Q: What does LAK on r2SCAN geometries give for an O atom (bonded to 2 In, 1 Ga and 1 Zn; 2.53 Å from the defect) at an O vacancy (charge 0; the missing O was bonded to 3 In and 1 Zn; nearest metals Zn at 1.6 Å, In at 1.6 Å, In at 2.3 Å, In at 2.5 Å and Ga at 3.6 Å) in amorphous InGaZnO4 (remark: such values missed their lab check; a learned potential made the glass)?
A: The ¹⁷O QCC (C_Q) is 2.62 MHz.